{"formula": "oxygen vacancy in low-density amorphous InGaZnO4 (4.75 g/cm³)", "case": "mean over samples, Fermi level at the conduction band minimum, against ½O2", "xc": "DD-PBE0", "remark": "a learned potential made the glass; not checked against measurements", "E_form (q = +2, most stable site) [eV]": 4.09, "E_form (q = 0, most stable site) [eV]": 2.53}